DFT results

Task: estimate the r²SCAN result for Mn3S3Se (space group No. 217).
Answer: μ_Mn 4.04 μ_B and μ_Se -0.14 μ_B

Task: estimate the r²SCAN result for Ti3Mn3Ge2Si (space group P-62m).
Answer: μ_Ti -0.59 μ_B, μ_Mn 3.22 μ_B and μ_Si -0.09 μ_B